Calculated properties

Task: estimate the r2SCAN result for an In atom (bonded to 5 O; 2.95 Å from the defect) at interstitial H (charge -1; as a hydroxyl; nearest metals Zn at 2.1 Å, Zn at 2.3 Å, Ga at 2.3 Å, In at 2.7 Å and In at 3.0 Å) in amorphous multicomponent oxide with In, Ga and Zn cations in a mole ratio of 2:1:1 (remark: such values missed their lab check, which had only other elements; a learned potential made the glass; it may ionize in a larger cell; metals trap two of the electrons, and in HSE06 such forms are almost never as stable as charge +1).
Answer: ¹¹⁵In quadrupolar coupling constant C_Q 192 MHz and quadrupolar asymmetry 0.32

Task: estimate the r²SCAN ΔSCF result for an O atom (neighbours Ga at 1.81 Å (which has 4 O), Ga at 1.85 Å (4 O), Zn at 1.95 Å (4 O)) in amorphous multicomponent oxide with In, Ga and Zn cations in a mole ratio of 2:1:2 (defect-free, quenched sample 1) (remark: not checked against measurements; a learned potential made the glass).
Answer: XPS chemical shift ΔEb of the O 1s level relative to its mean in the defect-free film 0.39 eV

Task: estimate the RPBE at r²SCAN's lattice result for a pair made of a native carbon interstitial and a scandium dopant on a silicon site in 4H-carborundum (4H polytype, charge -1, Cs symmetry, local vibrational mode: the 2nd highest of 3, mainly a stretch of Si-C) (remark: may lie within the host's longitudinal optical band).
Answer: harmonic vibrational wavenumber 965 cm⁻¹

Task: estimate the optB88-vdW//rev-vdW-DF2 result for the reaction RuO(MeCp)* → RuO* + (MeCp)* on Ru(0001) (remark: this method puts whole depositions too far uphill).
Answer: reaction energy with each species adsorbed separately 0.00 eV

Task: estimate the r²SCAN+rVV10 result for a rearranged form of bare monoclinic HfO2(001), after adsorbing 2.8 HCl per nm² (1.05 nm² cell).
Answer: number of broken back bonds per cell 0.0

Task: estimate the PBEsol ΔSCF on r²SCAN+rVV10 geometries result for an N atom (bonded to 2 H and C, and to Zn of the surface; donating an H bond to O) of intact adsorbed aniline on bare a-InGaZnO₄ (coverage 0.86 per nm²) (remark: its lab check passed, but had no case like this; one small patch, and a learned potential made the glass).
Answer: N 1s XPS peak position on a binding-energy scale zeroed at the adsorbate-free surface's vacuum level and calibrated with one measured line 406.35 eV

Q: What does PBEsol give for diffusion of the Mg_Al-V_Al complex in alpha-aluminium (path: the lowest for long-range travel) (remark: a rival form or path lies close; this method missed its lab check)?
A: The lowest eigenvalue of the saddle-point elastic dipole tensor relative to the orientation-averaged ground state (positive for lattice expansion) is -0.2 eV, the intermediate principal value of the saddle-point elastic dipole tensor relative to the orientation-averaged ground state (positive = expansive) is 0.2 eV and the largest eigenvalue of ΔPij = Pij(saddle) − ⟨Pij(ground state)⟩ averaged over orientations (positive for lattice expansion) is 4.9 eV.

Task: estimate the r²SCAN-D4//ωB97X-D3(BJ) result for the gas-phase ion-pair formation e⁻ + CFBrI → CFBr⁺ + I⁻ + e⁻ (remark: not checked against measurements).
Answer: 0 K thermochemical limit for the reaction 8.13 eV

Q: What does transition-state theory on RPBE with PBEsol's prefactor give for a single Rh adatom on Rh(111) (remark: the same calculation in r2SCAN+rVV10 missed its lab check on barriers; functionals disagree on its spin)?
A: The surface-diffusion hop rate per path, lowest-barrier direction, 25 °C is 1.6e+10 s⁻¹ and the surface-diffusion hop rate per path, lowest-barrier direction, 100 °C is 4.2e+10 s⁻¹.

Q: What does HSE06 ΔSCF on r²SCAN+rVV10 geometries give for a Hf atom (in CH4Cl2HfN; bonded to N and 2 Cl, and to 2 O of the surface) of the adsorbed product of the step O-HfCl3* + MeNH2 → O-HfCl2(NHMe)* + HCl (earlier: HfCl4 binds at O-H and loses Cl as HCl) on α-cristobalite SiO₂(101) slab with single (Q3) silanols at a coverage of 4.9 nm⁻² (coverage 0.61 per nm²) (remark: its lab check passed, but had no case like this; its calibration, in a metal, may not carry over; the product may have lower forms; less sure for a transition metal in a compound)?
A: The Hf 4f7/2 XPS peak position on a binding-energy scale zeroed at the adsorbate-free surface's vacuum level and calibrated with one measured line is 22.86 eV.

Q: What does LAK on r²SCAN geometries give for a Ga atom (bonded to 4 O; to 5 O without the defect; 2.50 Å from the defect) at an O vacancy (charge +2; the missing O was bonded to 2 In, 1 Ga and 1 Zn; nearest metals Zn at 2.0 Å, In at 2.3 Å, In at 2.4 Å, Ga at 2.5 Å and Ga at 2.7 Å) in amorphous multicomponent oxide with In, Ga and Zn cations in a mole ratio of 4:2:3 (remark: such values missed their lab check; a learned potential made the glass)?
A: The ⁷¹Ga QCC (C_Q) is 35.6 MHz.

Q: What does ωB97X-D3(BJ) give for gaseous GaMe2(CH2SiMe3) (name: dimethyl(trimethylsilylmethyl)gallium)?
A: The Hirshfeld partial charge on gallium is 0.50 e, the Hirshfeld charge per methyl ligand is -0.17 e and the Hirshfeld charge on the trimethylsilylmethyl ligand is -0.15 e.

Q: What does r²SCAN-D4//ωB97X-D3(BJ) give for gaseous [GaBr3]2 (name: gallium tribromide dimer) (remark: this method's mean absolute error is over its lab check's limit)?
A: The vertical ionisation energy (VIE) is 9.61 eV.

Q: What does r²SCAN+rVV10 give for a freestanding (111)-oriented ZrO₂ thin film 5 cation layers thick, cut from the ferroelectric orthorhombic Pca2_1 phase (polar axis c, with 4 H2O taken up on each face per 46 Å² cell) (remark: the same calculation in HSE06 missed its lab check; some molecules are loosely bound and turn easily; sensitive to the arrangement of H; the k-mesh can miss a band edge)?
A: The IE from the bulk valence band edge (P⁺ face) is 5.18 eV and the bulk-referenced ionization potential of the negatively polarized surface is 8.26 eV.

Q: What does RPBE give for Co at the Σ5 (310)[001] symmetric tilt grain boundary in fcc Ir (one solute atom per 0.94 nm²) (remark: only its sign in r2SCAN was checked against measurements)?
A: The Rice-Wang ΔW_sep per solute, no solute migration to a better surface site after cleavage (< 0 embrittling) is 0.24 eV.

Q: What does transition-state theory on optB88-vdW//r²SCAN+rVV10 (no better than guessing on published processes) give for the initial uptake of (1-ethyl-1,4-cyclohexadiene)(ethylbenzene)ruthenium after the inhibitor 3-hexyne (100 Pa; a full layer wherever it stays) on clean TiN(100) vs. amorphous Si₃N₄ (4.3 NH₂/nm², 4.3 NH/nm²) (precursor at 10 Pa) (remark: r2SCAN+rVV10 missed its lab check on sticking probabilities; first steps on ideal surfaces, not a film's selectivity; one patch of a glass that a learned potential made; the limits are for a further step that takes 1 s or no time; the slab has a lower form; this approach missed its lab check on selectivity; uptake on Si3N4 is rough; uptake on TiN(100) may be too low)?
A: The lower-bound log₁₀ uptake-rate ratio, TiN(100)/Si₃N₄, at 150 °C is -32.4, the lower-bound log₁₀ uptake-rate ratio, TiN(100)/Si₃N₄, at 250 °C is -25.9, the lower-bound log₁₀ uptake-rate ratio, TiN(100)/Si₃N₄, at 350 °C is -21.5, the upper estimate of the log10 relative uptake rate, TiN (100) versus Si₃N₄, at 150 °C is -25.8, the upper estimate of the log10 relative uptake rate, TiN (100) versus Si₃N₄, at 250 °C is -22.1 and the upper estimate of the log10 relative uptake rate, TiN (100) versus Si₃N₄, at 350 °C is -19.4.

Task: estimate the optB88-vdW//rev-vdW-DF2 result for acetylacetonate release SiI₃OC(CH₃)(CHC(CH₃)(O))* → acac* + SiI₃* on mixed Ni/Si-terminated NiSi(111) (acac: acetylacetonate) (remark: the same calculation in rev-vdW-DF2 missed its lab check; only an estimate, as no saddle converged).
Answer: ETS − E(gas-phase reactant) -1.96 eV

Q: What does ωB97X-D3(BJ) give for the TS for the homogeneous vapor-phase exchange of ligands that converts SiBr₄ and Al(CH₃)₃ into SiBr₃CH₃ and Al(CH₃)₂Br (singlet path)?
A: The imaginary frequency magnitude is 194 cm⁻¹ and the Hirshfeld group charge Q of the atoms originating from the first reactant is 0.07 e.

Task: estimate the scalar-relativistic PBE0 result for a free pair of neutral beryllium and nickel atoms (lowest electronic state found, relative to the separate atoms) (remark: not checked against measurements).
Answer: interaction energy at a separation of 0.35 Å 635.0 eV, interaction energy at a separation of 0.4 Å 450.7 eV, interaction energy at a separation of 0.45 Å 329.8 eV, interaction energy at a separation of 0.5 Å 245.1 eV, interaction energy at a separation of 0.6 Å 136.6 eV and interaction energy at a separation of 0.7 Å 76.43 eV

Task: estimate the ωB97X-D3(BJ) result for gaseous TeOF⁺ (singlet, cation of: fluorooxotellurium).
Answer: Hirshfeld partial charge on tellurium 1.25 e, Hirshfeld partial charge on oxygen -0.16 e and Hirshfeld partial charge on fluorine -0.09 e

Task: estimate the ωB97M-V//ωB97X-D3(BJ) result for the gas-phase dissociation PCl4⁺ → PCl3 + Cl⁺ (remark: not checked against measurements).
Answer: dissociation energy (T = 0 K) 7.05 eV

Task: estimate the harmonic transition-state theory on r²SCAN+rVV10//rev-vdW-DF2 result for N₂(ads) → 2 N(ads) on Mo(110) with 16.9 preadsorbed Si atoms per nm² (1.12 nm² cell) (remark: the same calculation in rev-vdW-DF2 missed its lab check on clean surfaces' barriers; the barrier may be too high, as the path starts above the reactants' lowest state; a lower path, on which other bonds change too, may exist).
Answer: log₁₀ of the forward rate constant kf (s⁻¹) at 200 °C -5.7, log₁₀ of the forward rate constant kf (s⁻¹) at 300 °C -3.2, log₁₀ of the forward rate constant kf (s⁻¹) at 400 °C -1.4, log₁₀(k_−1/s⁻¹), reverse step, per site with θ = 1 for each reacting adsorbate, T = 300 °C -14.5 and log10 of the reaction probability per incident gas molecule at 300 °C -15.3

Q: What does r2SCAN give for a substitutional nitrogen impurity (N_O) in amorphous In-Ga-Zn-O of composition In:Ga:Zn = 2:1:3 (at an O site originally bonded to Zn at 1.88 Å, Zn at 1.92 Å, In at 2.04 Å) (remark: a learned potential made the glass; not checked against measurements, and a related check on crystals missed; a single hole may be bound too weakly; one site in one model; includes a lasting rearrangement of the glass)?
A: The U_eff is -0.05 eV.

Q: What does r²SCAN+rVV10 give for the reaction AlCl2* + F* → Al vacancy + AlFCl2(g) at a top Al atom (originally bonded to 3 O and 3 F) on fluorinated α-Al₂O₃(0001) with 15.3 F/nm² (1.37 nm² cell) (remark: not checked against measurements; a state may be metastable)?
A: The energy change on desorption of the etch product is 2.80 eV.